First-principles data

With PBE, we obtain for monoclinic tetratantalum hafnium pentacarbide (HfTa4C5) (C2/m) a density of states within about 0.2 eV of the Fermi energy of 0.263 states/eV per atom. Calculations on a (001)-oriented surface of orthorhombic Pd3B (palladium boride) (Pnma) (7.2 Å thick film) with PBE yield a density of states within about 0.2 eV of the Fermi energy of 0.324 states/eV per atom. With PBEsol, we obtain for a (11-20)-oriented surface of hexagonal TaSiC2 (P63mc) (8.0 Å thick film) a density of states within about 0.2 eV of the Fermi energy of 0.322 states/eV per atom. Calculations on a (0001)-oriented surface of hexagonal ordered Sn0.5Ge0.5 (P-6m2) (hydrogen-terminated film, 21.6 Å thick) with PBEsol yield a density of states within about 0.2 eV of the Fermi energy of 0.034 states/eV per atom. With PBE+D3(BJ), we obtain for tetragonal tin monoxide a density of states within about 0.2 eV of the Fermi energy of 0.037 states/eV per atom. Calculations on a (11-20)-oriented surface of trigonal intermetallic AgCuAl3 (P3m1) (8.4 Å thick film) with LDA yield a density of states within about 0.2 eV of the Fermi energy of 0.325 states/eV per atom. With PBEsol, we obtain for a (001) film of MoSi2 (about 8 Å thick, with As for the outermost Si) a density of states within about 0.2 eV of the Fermi energy of 0.684 states/eV per atom. With revPBE, we obtain for the (001) surface of Fe4Co (C2/c) (4.4 Å film) (remark: doubtful) a density of states within about 0.2 eV of the Fermi energy of 2.286 states/eV per atom. With PBEsol, we obtain for a thin film exposing the (001) face of nickel monosilicide (NiSi) (roughly 11 Å in thickness, outermost Ni sites occupied by Co) a density of states within about 0.2 eV of the Fermi energy of 0.361 states/eV per atom. Calculations on an ultrathin sheet of monoclinic HfZrSe2Te2 (P2/m) (2 layers thick) with LDA yield a density of states within about 0.2 eV of the Fermi energy of 0.210 states/eV per atom. Calculations on a (11-20)-oriented surface of trigonal PdTeSe (P3m1) (9.8 Å thick film) with r²SCAN yield a density of states within about 0.2 eV of the Fermi energy of 0.252 states/eV per atom. With PBE, we obtain for a (100)-oriented surface of orthorhombic ordered W0.5Mo0.5N (Imm2) (8.6 Å thick film) a density of states within about 0.2 eV of the Fermi energy of 0.586 states/eV per atom. With PBE+D3, we obtain for the (010) surface of AuCuSn2 (Pnnm) (10.9 Å film) (remark: doubtful) a density of states within about 0.2 eV of the Fermi energy of 0.424 states/eV per atom. Calculations on a (10-10)-oriented surface of trigonal TaMoN2 (tantalum molybdenum nitride) (P-3m1) (5.0 Å thick film) with PBEsol (remark: doubtful) yield a density of states within about 0.2 eV of the Fermi energy of 0.340 states/eV per atom. With PBE, we obtain for a sheet of HfSnSe4 (P2/m) (2 layers) a density of states within about 0.2 eV of the Fermi energy of 0.222 states/eV per atom. With PBE, we obtain for a thin film exposing the (11-20) face of intermetallic AuAg (t_film ≈ 9 Å, surface ∥ parent {110}_cubic, outermost Ag → Mg) a density of states within about 0.2 eV of the Fermi energy of 0.306 states/eV per atom. With SCAN, we obtain for tetragonal ordered Hf0.5Zr0.5C (P4/mmm) a density of states within about 0.2 eV of the Fermi energy of 0.120 states/eV per atom. With PBE, we obtain for a (001)-oriented surface of C49 titanium disilicide (Cmcm) (3.6 Å thick film) a density of states within about 0.2 eV of the Fermi energy of 0.691 states/eV per atom. With PBEsol, we obtain for a (001)-oriented surface of orthorhombic SrNiO2 (strontium nickel oxide) (Cmcm) (5.6 Å thick film) a density of states within about 0.2 eV of the Fermi energy of 0.615 states/eV per atom, a spin polarization near the Fermi level of -99.39 % and a largest on-site spin moment of 0.650 μB. With PBEsol, we obtain for a (110)-oriented surface of monoclinic SrCu2N2 (strontium copper nitride) (P2/m) (12.5 Å thick film) a density of states within about 0.2 eV of the Fermi energy of 0.718 states/eV per atom. With PBEsol, we obtain for a (11-20)-oriented surface of millerite (nickel(II) sulfide) (R3m) (14.1 Å thick film) a density of states within about 0.2 eV of the Fermi energy of 0.436 states/eV per atom. Calculations on a (10-10)-oriented surface of trigonal ordered W0.5Mo0.5C (P-3m1) (10.1 Å thick film) with revPBE yield a density of states within about 0.2 eV of the Fermi energy of 0.390 states/eV per atom. Calculations on a (100)-oriented surface of orthorhombic RuNiSnSi (ruthenium nickel tin silicide) (Pmn21) (3.7 Å thick film) with r²SCAN yield a density of states within about 0.2 eV of the Fermi energy of 0.554 states/eV per atom. With RPBE, we obtain for orthorhombic intermetallic Cu2NiSn (Cmcm) a density of states within about 0.2 eV of the Fermi energy of 0.464 states/eV per atom. With WC, we obtain for a (110)-oriented surface of β1-NiZn (7.7 Å thick film) (remark: doubtful) a density of states within about 0.2 eV of the Fermi energy of 0.518 states/eV per atom. Calculations on a (010)-oriented surface of monoclinic Na6ZnGe2 (sodium zinc germanide) (C2/m) (10.4 Å thick film) with vdW-DF yield a density of states within about 0.2 eV of the Fermi energy of 0.200 states/eV per atom. With PBEsol, we obtain for a (010)-oriented surface of orthorhombic HfFeSi (hafnium iron silicide) (Pnma) (7.9 Å thick film) (remark: doubtful) a density of states within about 0.2 eV of the Fermi energy of 0.954 states/eV per atom. Calculations on rhombohedral La2TeI2 (R-3m) with LDA (VWN) yield a density of states within about 0.2 eV of the Fermi energy of 0.514 states/eV per atom. Calculations on a (111)-oriented surface of cubic intermetallic LuIn3 (Pm-3m) (7.8 Å thick film) with LDA (remark: doubtful) yield a density of states within about 0.2 eV of the Fermi energy of 0.573 states/eV per atom. With r²SCAN, we obtain for a (010)-oriented surface of monoclinic CoV2Se4 (cobalt vanadium selenide) (C2/m) (6.7 Å thick film) a density of states within about 0.2 eV of the Fermi energy of 0.652 states/eV per atom. With PBEsol, we obtain for a (110)-oriented surface of L10 NiPt (P4/mmm) (13.3 Å thick film) a density of states within about 0.2 eV of the Fermi energy of 1.542 states/eV per atom and a spin polarization near the Fermi level of -48.75 %. Calculations on a (001)-oriented surface of monoclinic ordered PdTe0.5S1.5 (P21) (18.6 Å thick film) with optB88-vdW (remark: doubtful: the cells may differ in a second way, such as a distortion that only some of them made, so their differences needn't come from the stated change) yield a density of states within about 0.2 eV of the Fermi energy of 0.368 states/eV per atom.